DFT results

gaseous Sn(tBu)(NMe2)⁺ (doublet, cation of: (tert-butyl)(dimethylamido)tin) was studied in ωB97X-D3(BJ), where its distance from central Sn to ligand C equals 2.500 Å, its distance between Sn and N equals 1.974 Å and its θ_C-Sn-N equals 108 degrees.

gaseous SnMe(OMe) (name: methoxo(methyl)tin) was studied in ωB97X-D3(BJ), where its distance from central Sn to ligand C equals 2.164 Å, its distance between Sn and O equals 1.980 Å and its θ_C-Sn-O equals 91 degrees.

Within ωB97X-D3(BJ), gaseous SnEtCl (name: chloro(ethyl)tin) is found to have a distance from central Sn to ligand C of 2.171 Å, a distance between Sn and Cl of 2.371 Å and a θ_C-Sn-Cl of 94 degrees.

Within PBE0-D3(BJ), gaseous SnMe3(GeH3) is found to have a Sn-C bond distance, center to ligand of 2.150 Å, a Sn-Ge bond distance, center to ligand of 2.602 Å, an intrinsic atomic orbital partial charge on the central tin of 0.96 e and a q(Sn) of the central atom from Bader analysis of 1.33 e.

Within PBE0-D3(BJ), gaseous SnMe3(hmds) (hmds: bis(trimethylsilyl)amido) is found to have a Sn-C bond distance, center to ligand of 2.146 Å, a Sn-N bond distance, center to ligand of 2.069 Å, an intrinsic atomic orbital partial charge on the central tin of 1.26 e and a q(Sn) of the central atom from Bader analysis of 1.75 e.

gaseous Sn(CF3) (name: (trifluoromethyl)tin) was studied in ωB97X-D3(BJ), where its distance between Sn and C equals 2.253 Å.

Within ωB97X-D3(BJ), gaseous SnMe3(SiMe3) (name: trimethyl(trimethylsilyl)tin) is found to have a distance from central Sn to ligand C of 2.142 Å, a distance between Sn and Si of 2.535 Å, a C–Sn–C angle of 107 degrees and a θ_C-Sn-Si of 112 degrees.

Within ωB97X-D3(BJ), gaseous SnMe(OMe)2⁻ (singlet, anion of: dimethoxo(methyl)tin) is found to have a distance from central Sn to ligand C of 2.213 Å, a distance from central Sn to ligand O of 2.071 Å, a θ$_{min}$(C–Sn–O) of 90 degrees, a largest ∠C–Sn–O of 96 degrees and an O–Sn–O angle of 94 degrees.

Within PBE0-D3(BJ), gaseous Sn(tBu)Cl3 is found to have a Sn-C bond distance, center to ligand of 2.167 Å, a Sn-Cl bond distance, center to ligand of 2.322 Å, an intrinsic atomic orbital partial charge on the central tin of 1.21 e and a q(Sn) of the central atom from Bader analysis of 1.86 e.

Within ωB97X-D3(BJ), gaseous SnMe(OH)3⁻ (doublet, anion of: trihydroxo(methyl)tin) is found to have a distance between Sn and C of 2.170 Å, a shortest Sn–O bond length (central atom to ligand) of 2.029 Å, a max. central atom-ligand distance d(Sn-O) of 2.127 Å, a θ$_{min}$(C–Sn–O) of 100 degrees, a largest ∠C–Sn–O of 103 degrees and a narrowest O–Sn–O angle of 86 degrees.

gaseous SnMe3(NH2)⁺ (doublet, cation of: amidotrimethyltin) was studied in ωB97X-D3(BJ), where its distance from central Sn to ligand C equals 2.109 Å, its distance between Sn and N equals 2.248 Å, its narrowest C–Sn–C angle equals 117 degrees, its widest angle at tin between two Sn–C bonds equals 119 degrees, its θ$_{min}$(C–Sn–N) equals 98 degrees and its largest ∠C–Sn–N equals 99 degrees.

Within ωB97X-D3(BJ), gaseous SnEt3⁺ (singlet, cation of: triethyltin) is found to have a distance from central Sn to ligand C of 2.114 Å and a C–Sn–C angle of 120 degrees.

gaseous SnMe3(NMe2) (name: (dimethylamido)trimethyltin) was studied in ωB97X-D3(BJ), where its distance from central Sn to ligand C equals 2.128 Å, its distance between Sn and N equals 2.034 Å, its narrowest C–Sn–C angle equals 111 degrees, its widest angle at tin between two Sn–C bonds equals 113 degrees, its θ$_{min}$(C–Sn–N) equals 106 degrees and its largest ∠C–Sn–N equals 110 degrees.

Within PBE0-D3(BJ), gaseous SnMe3(OPh) is found to have a Sn-C bond distance, center to ligand of 2.138 Å, a Sn-O bond distance, center to ligand of 2.008 Å, an intrinsic atomic orbital partial charge on the central tin of 1.37 e and a q(Sn) of the central atom from Bader analysis of 1.80 e.

gaseous Sn(iPr)⁻ (triplet, anion of: isopropyltin) was studied in ωB97X-D3(BJ), where its distance from central Sn to ligand C equals 2.256 Å.

Within ωB97X-D3(BJ), gaseous SnMe2Br⁻ (singlet, anion of: bromodimethyltin) is found to have a distance from central Sn to ligand C of 2.212 Å, a distance between Sn and Br of 2.671 Å, a θ_Br-Sn-C of 93 degrees and a C–Sn–C angle of 93 degrees.

gaseous SnMe(NMe2)3 (name: tris(dimethylamido)(methyl)tin) was studied in ωB97X-D3(BJ), where its distance from central Sn to ligand C equals 2.122 Å, its distance from central Sn to ligand N equals 2.017 Å, its θ$_{min}$(C–Sn–N) equals 109 degrees, its largest ∠C–Sn–N equals 119 degrees, its narrowest N–Sn–N angle equals 102 degrees and its widest angle at tin between two Sn–N bonds equals 116 degrees.

the gas-phase Sn(CH$_{3}$)$_{4}$ + AlH$_{3}$ ligand-exchange product complex before dissociation into SnH(CH$_{3}$)$_{3}$ and AlH$_{2}$(CH$_{3}$) (singlet) was studied in ωB97X-D3(BJ), where its Sn–C distance (bond broken in the reaction) equals 3.56 Å, its tin-carbon bond order from Mayer analysis for the bond that the reaction breaks equals 0.03, its Al–H distance (bond broken in the reaction) equals 1.87 Å, its aluminum-hydrogen bond order from Mayer analysis for the bond that the reaction breaks equals 0.28, its Sn–H distance (bond formed in the reaction) equals 1.76 Å and its Sn-H Mayer bond order (bond formed by the reaction) equals 0.65.

Within ωB97X-D3(BJ), gaseous SnMe(OMe)3 (name: trimethoxo(methyl)tin) is found to have a distance from central Sn to ligand C of 2.095 Å, a distance from central Sn to ligand O of 1.954 Å, a θ_C-Sn-O of 112 degrees and an O–Sn–O angle of 107 degrees.

Within ωB97X-D3(BJ), gaseous Sn(CF3)⁺ (singlet, cation of: (trifluoromethyl)tin) is found to have a distance between Sn and C of 2.235 Å.

Within PBE0-D3(BJ), gaseous SnMe3(NHiPr) is found to have a Sn-C bond distance, center to ligand of 2.143 Å, a Sn-N bond distance, center to ligand of 2.046 Å, an intrinsic atomic orbital partial charge on the central tin of 1.27 e and a q(Sn) of the central atom from Bader analysis of 1.74 e.

gaseous SnEt3 (name: triethyltin) was studied in ωB97X-D3(BJ), where its distance from central Sn to ligand C equals 2.167 Å, its narrowest C–Sn–C angle equals 106 degrees and its widest angle at tin between two Sn–C bonds equals 108 degrees.

gaseous SnMe2(OMe)2 was studied in PBE0-D3(BJ), where its Sn-C bond distance, center to ligand equals 2.125 Å, its Sn-O bond distance, center to ligand equals 1.974 Å, its intrinsic atomic orbital partial charge on the central tin equals 1.54 e and its q(Sn) of the central atom from Bader analysis equals 2.00 e.

gaseous SnMe(OH)2⁻ (singlet, anion of: dihydroxo(methyl)tin) was studied in ωB97X-D3(BJ), where its distance between Sn and C equals 2.212 Å, its shortest Sn–O bond length (central atom to ligand) equals 2.068 Å, its max. central atom-ligand distance d(Sn-O) equals 2.079 Å, its θ$_{min}$(C–Sn–O) equals 90 degrees, its largest ∠C–Sn–O equals 95 degrees and its O–Sn–O angle equals 95 degrees.